DFT results

Formula; System; Theory; Remark; Electron barrier with polarization pointing away from the electrode minus that with it pointing toward the electrode [eV]
shorted thin-film capacitor of wurtzite-structured Al0.67Sc0.33N(0001) with Ti-terminated TiC(111) as top and bottom electrodes; thickness = 8 cation planes, lower-concentration cation in ordered zigzag chains, misfit strain applied to the rock-salt TiC electrodes, abrupt interfaces and a single domain assumed; PBEsol with a finer k-mesh on r2SCAN+rVV10 geometries; "the same calculation in r2SCAN+rVV10 missed its lab check; the electrode is strained by up to 7.1%; a band edge is near the Fermi level in r2SCAN+rVV10, so carriers may spill into the film; includes any change in the interface's bonding"; 0.39
a shorted capacitor of tetragonal (P4mm) PbTiO3 (001) between Pt(001) electrodes; 17 cation planes thick, ending in PbO, fcc Pt strained to fit the film, single domain, with Ba in place of all the outermost cations at its top interface, at the bottom electrode; LDA on r2SCAN+rVV10 geometries; "the same calculation in r2SCAN+rVV10 missed its lab check; carriers spilled into the film in r2SCAN+rVV10, so barriers and fields reflect a pinned band edge, not the interface; an interface reacted; includes any change in the interface's bonding"; 0.25